Computed values

compound  symmetry  case  functional  remark  calculated widest band gap in the vicinity of the Fermi level [eV]  calculated energy gap between occupied and unoccupied states [eV]
ordered Mg<sub>0.75</sub>Zn<sub>0.25</sub>O  Pm-3m, no. 221  substitutional N impurity at the O site (N<sub>O</sub>) (next to 4 Mg and 2 Zn), with 3.12% nitrogen  PBE  doubtful: the moment doesn't fit the electron count, so bands are partly filled on this k-mesh  1.664  0.000